Compound	System	Method	Remark	Reactive adsorption energy E_ads vs. gas-phase adsorbate (more negative = stronger binding) [eV]
Hf(NEtMe)4 adsorbed on β-Si3N4(0001) with 6.0 OH and 6.0 NH per nm²	coverage 0.67 per nm², reacted: HfC12H33N4 (with H from the surface, on O)	ωB97M-V//r2SCAN+rVV10	not checked against measurements; the surface is metastable, as it has a lower form; other products may be lower	-2.17
ZnEt2 adsorbed on fluorinated rutile TiO2(110), with 5.2 terminal F and 5.2 bridging F per nm²	coverage 0.87 per nm², reacted: its Zn on 2 F and 1 O, rearranged, and in the adsorbate 1 Zn-C bond opened and 1 Zn-H and 1 C-C bonds formed	HSE06-D3//r2SCAN+rVV10	not checked against measurements; depends on the slab's thickness; the surface is metastable, as it has a lower form; other products may be lower	-2.38
adsorbed BCl3 on clean GaN(10-10)	coverage 1.01 per nm², reacted: split into BCl2 (on N) and Cl (on Ga), 1 B-Cl bond opened	HSE06-D3//r2SCAN+rVV10	not checked against measurements; other products may be lower	-3.46
ZrCl4 on bare C-type (bixbyite) In2O3(111)	coverage 0.56 per nm², reacted: split into ZrCl3 (on In and O) and Cl (on In), 1 Zr-Cl bond opened	RPBE-D3//r2SCAN+rVV10	not checked against measurements; other products may be lower	-2.62
HF adsorbed on hydroxylated monoclinic ZrO2(-111), with 2.3 terminal OH, 2.3 bridging OH and 2.3 H2O per nm²	coverage 0.75 per nm², reacted: split into F (on Zr) and H (on O), 1 F-H bond opened	HSE06-D3//r2SCAN+rVV10	not checked against measurements; other products may be lower	-1.65
AlCl3 adsorbed at the bare (010) face of β-Ga2O3	coverage 0.73 per nm², reacted: split into AlCl2 (on Ga and O) and Cl (on Ga), 1 Al-Cl bond opened	HSE06-D3//r2SCAN+rVV10	not checked against measurements; counts from the monomer, though the vapour can be largely dimers; the surface is metastable, as it has a lower form; other products may be lower	-4.82
Al(CH3)3 adsorbed on the bare Nb(110) surface	coverage 0.81 per nm², reacted: split into AlC2H6 (on Nb) and CH3 (on Nb), 1 Al-C bond opened	vdW-DF2	the same calculation in r2SCAN+rVV10 missed its lab check; counts from the monomer, though the vapour can be largely dimers; other products may be lower	-1.18
trisilylamine adsorbed on hydroxylated rutile SnO2(110), with 4.7 terminal OH and 4.7 bridging OH per nm²	coverage 0.78 per nm², reacted: split into Si3NH7 (on O) and H2 (unbound), 2 Si-H bonds opened and 1 H-H bond formed	rev-vdW-DF2//r2SCAN+rVV10	not checked against measurements; electrons probably enter the slab's conduction band, so it's sensitive to the cell and method; depends on the slab's thickness; other products may be lower	-2.31
SiH4 on clean NiSi(010) (Pnma setting, b the shortest axis)	coverage 0.89 per nm², reacted: split into SiH3 (on Ni and Si) and H (on Si), 1 Si-H bond opened	vdW-DF2	not checked against measurements; the thin slab distorts; the surface is metastable, as it has a lower form; other products may be lower	-0.86
GeCl4 adsorption on OH- and H-covered Si(100)-2×1, one OH and one H per dimer, all OH on the same side of the row	coverage 0.85 per nm², reacted: split into GeCl3 (on Si) and Cl (on Si), 1 Ge-Cl bond opened	RPBE-D3//r2SCAN+rVV10	not checked against measurements; the clean slab may have lower forms; other products may be lower	-1.22
HNCO adsorbed on silanol-terminated α-cristobalite SiO2(101), 4.9 single (non-geminal) silanols per nm²	coverage 0.61 per nm², reacted: CH2NO2 (with OH from the surface, on Si)	r2SCAN+rVV10	this method missed its lab check; other products may be lower	-0.64
COS adsorbed on bare W(110)	coverage 0.88 per nm², reacted: split into CO (on W) and S (on W), 1 S-C bond opened	r2SCAN+rVV10	this method missed its lab check; other products may be lower	-5.11
PCl3 adsorbate on a hydroxylated monoclinic HfO2(-111) surface with terminal and bridging OH coverages of 2.3 and 2.3 per nm², respectively	coverage 0.76 per nm², reacted: split into PCl2 (on Hf and O) and Cl (on Hf), 1 P-Cl bond opened	HSE06-D3//r2SCAN+rVV10	not checked against measurements; other products may be lower	-2.85
HBr on bare C-type (bixbyite) Y2O3(111)	coverage 0.52 per nm², reacted: split into Br (on Y) and H (on O), 1 Br-H bond opened	rev-vdW-DF2//r2SCAN+rVV10	not checked against measurements; other products may be lower	-3.31
SiBr4/a-Al2O3 with 7.2 surface OH groups per nm²	coverage 0.90 per nm², reacted: split into SiOHBr3 (with OH from the surface, unbound) and Br (on Al), 1 Br-Si bond opened	HSE06-D3//r2SCAN+rVV10	not checked against measurements; one small patch, and a learned potential made the glass; the surface is metastable, as it has a lower form; other products may be lower	-1.88
NbCl5 adsorbed on bare Rh(111)	coverage 1.01 per nm², reacted: split into NbCl4 (on Rh) and Cl (on Rh), 1 Nb-Cl bond opened	vdW-DF2	the same calculation in r2SCAN+rVV10 missed its lab check; other products may be lower	-2.43
Ir(111) with adsorbed NF3 and no other surface species or termination layer	coverage 0.98 per nm², reacted: split into NF (on Ir) and 2 × F (on Ir), 2 F-N bonds opened	rev-vdW-DF2	the same calculation in r2SCAN+rVV10 missed its lab check; other products may be lower	-2.98
MeOH adsorbed on amorphous InGaZnO4 with 6.9 OH per nm²	coverage 0.86 per nm², reacted: split into CH3O (on Ga) and H (on O), 1 O-H bond opened	RPBE-D3//r2SCAN+rVV10	not checked against measurements; one small patch, and a learned potential made the glass; the surface is metastable, as it has a lower form; other products may be lower	-1.15
AlMe2(OiPr) adsorbed on TiN(111), with a full layer of O in the places of the next N, and H on one O in three	coverage 1.08 per nm², reacted: AlC5H14O (with H from the surface, on O)	rev-vdW-DF2	not checked against measurements; an idealized termination; counts from the monomer, though the vapour can be largely dimers; other products may be lower	-2.31
adsorbed methanol on the bare (0001) surface of titanium	coverage 0.84 per nm², reacted: split into CH3O (on Ti) and H (on Ti), 1 O-H bond opened	vdW-DF2	the same calculation in r2SCAN+rVV10 missed its lab check; other products may be lower	-3.75
adsorbed XeF2 on the Si0.5Ge0.5(100)-2×1 surface with singly H-terminated dimers (one H per dimer atom)	coverage 0.82 per nm², reacted: split into Xe (unbound), F (on Si) and F (on Ge), 2 Xe-F bonds opened	HSE06-D3//r2SCAN+rVV10	not checked against measurements; one random arrangement of the alloy; other products may be lower	-5.94
HfCp(NMe2)3 adsorbed on hydroxylated wurtzite ZnO(10-10), with 3.0 terminal OH, 3.0 bridging OH and 3.0 H2O per nm²	coverage 0.75 per nm², reacted: HfC11H24N3 (with H from the surface, on O)	ωB97M-V//r2SCAN+rVV10	not checked against measurements; other products may be lower	-1.57
AlCl3 adsorbed on bare Ru(0001)	coverage 0.99 per nm², reacted: split into AlCl2 (on Ru) and Cl (on Ru), 1 Al-Cl bond opened	rev-vdW-DF2	the same calculation in r2SCAN+rVV10 missed its lab check; counts from the monomer, though the vapour can be largely dimers; other products may be lower	-2.69
HCl adsorbed at the bare (001) face of β-Mo2N	coverage 0.69 per nm², reacted: split into Cl (on Mo) and H (on Mo), 1 Cl-H bond opened	r2SCAN+rVV10	this method missed its lab check; the surface is metastable, as it has a lower form; other products may be lower	-2.68